Simulation summary

## Mg2Zr2Al (I4/mmm, tetragonal)
revTPSS results
cell volume per atom: 21 Å3/atom

## Al4NSb3 (I-42m), +1.5% uniaxial strain along [110]
DFT (PBEsol) results
cell volume per atom: 23 Å3/atom